Simulation summary

r2SCAN gives CaGa₂P₂ (P6₃/mmc, no. 194) (absolute temperature 300 K) an a-axis phonon thermal conductivity κ_ph of 11 W m⁻¹ K⁻¹, a phonon thermal conductivity along b of 11 W m⁻¹ K⁻¹ and a κ_L along c of 7.8 W m⁻¹ K⁻¹.